At the r²SCAN level, NbP (P6_3/mmc) (NiAs-type before relaxation) (remark: doubtful: it includes the strain energy of another functional's geometry) shows an energy relative to the I41md phase of 72.84 meV atom⁻¹.